Within PET-OMat-S (machine-learned potential), Zn3AuSr [I4mm, No. 107] is found to have a lowest optical phonon at the zone centre (negative if imaginary) of 59.78 cm⁻¹.